InP (indium(III) phosphide) in F-43m, lattice In atom given an initial recoil energy, primary knock-on atom with 4 bonds to P, initial kinetic energy 15.7 eV, directed along [0.27 -0.77 1], 48° from head-on with a bonded neighbor, aimed 1.0 Å wide of the In atom 4.0 Å ahead, one 144-atom simulation at 0 K by r²SCAN molecular dynamics => distance between the recoiling atom and its original site 73.48 fs into the recoil 2.88 angstrom, distance between the recoiling atom and its original site 113.64 fs into the recoil 3.46 angstrom, distance between the recoiling atom and its original site 169.66 fs into the recoil 3.99 angstrom, distance between the recoiling atom and its original site 247.92 fs into the recoil 4.37 angstrom, distance between the recoiling atom and its original site 373.36 fs into the recoil 4.26 angstrom, distance between the recoiling atom and its original site 561.2 fs into the recoil 5.09 angstrom
BN (boron nitride) in F-43m, lattice N atom given an initial recoil energy, 184-atom simulation box at 0 K, one trajectory at recoil energy 29.7 eV, 4 bonded B neighbours, knock-on direction tilted approx. 3° from [100] and 52° from the direction towards one of them, N atom 3.6 Å forward along the recoil axis and 0.2 Å off it by r²SCAN molecular dynamics => distance between the recoiling atom and its original site 2.78 fs into the recoil 0.55 angstrom, distance between the recoiling atom and its original site 3.92 fs into the recoil 0.75 angstrom, distance between the recoiling atom and its original site 5.13 fs into the recoil 0.94 angstrom, distance between the recoiling atom and its original site 7.83 fs into the recoil 1.32 angstrom, distance between the recoiling atom and its original site 12.1 fs into the recoil 1.79 angstrom, distance between the recoiling atom and its original site 17.83 fs into the recoil 2.19 angstrom
Si2N2O (disilicon dinitride oxide), lattice N atom given an initial recoil energy, Si2N2O-type structure (a > b > c), 3 Si neighbours, 200 atoms, 0 K, knock-on launched ≈3° from [-100], 76° off the nearest bonded-neighbour direction, 0.2 Å impact parameter with the N atom 3.9 Å ahead, single 18.8 eV recoil by r²SCAN molecular dynamics => distance between the recoiling atom and its original site 27.24 fs into the recoil 2.64 angstrom, distance between the recoiling atom and its original site 39.48 fs into the recoil 2.95 angstrom, distance between the recoiling atom and its original site 59.79 fs into the recoil 2.83 angstrom, distance between the recoiling atom and its original site 86.94 fs into the recoil 2.36 angstrom, distance between the recoiling atom and its original site 131.38 fs into the recoil 2.75 angstrom, distance between the recoiling atom and its original site 194.34 fs into the recoil 2.62 angstrom
Sb2Te3, recoiling Sb atom, tetradymite structure, bonded to 6 Te, 140-atom cell at 0 K, at r2SCAN+rVV10's lattice, kicked about 3° off [0001], 53° from pointing at a bonded neighbour, on a line that passes 2.2 Å from the Te atom 4.8 Å ahead, one trajectory after a recoil of 4.38 eV by r²SCAN molecular dynamics => distance between the recoiling atom and its original site 82.1 fs into the recoil 1.54 angstrom, distance between the recoiling atom and its original site 119.6 fs into the recoil 1.80 angstrom, distance between the recoiling atom and its original site 172.1 fs into the recoil 2.07 angstrom, distance between the recoiling atom and its original site 254.6 fs into the recoil 2.65 angstrom, distance between the recoiling atom and its original site 382.1 fs into the recoil 3.20 angstrom, distance between the recoiling atom and its original site 577.1 fs into the recoil 3.01 angstrom